a layer of atomic O on the Ru(10-11) surface (15.1 O atoms/nm²) was studied in RPBE on rescaled rev-vdW-DF2 geometries (remark: the same calculation in rev-vdW-DF2 missed its lab check on pure metals), where its average binding energy per O with μ_O = E(H2O, g) − E(H2, g), negative if exothermic equals 0.70 eV.
a layer of atomic O on the ferromagnetic Ni(111) surface (O coverage of 4.2 atoms/nm²) was studied in rev-vdW-DF2 (remark: this method missed its lab check on pure metals), where its average binding energy per O with μ_O = E(H2O, g) − E(H2, g), negative if exothermic equals -0.05 eV.
a layer of atomic O on the Pd(111) surface (5.0 O atoms/nm²) was studied in RPBE on rescaled rev-vdW-DF2 geometries (remark: the same calculation in rev-vdW-DF2 missed its lab check on pure metals), where its average binding energy per O with μ_O = E(H2O, g) − E(H2, g), negative if exothermic equals 1.40 eV.
a layer of atomic O on the Si-terminated hexagonal MoSi2(10-11) surface (O coverage of 9.8 atoms/nm²) was studied in BEEF-vdW on rescaled rev-vdW-DF2 geometries (remark: the same calculation in rev-vdW-DF2 missed its lab check on pure metals; the layer reconstructs the surface, and other reconstructions may be lower), where its average binding energy per O with μ_O = E(H2O, g) − E(H2, g), negative if exothermic equals -1.26 eV.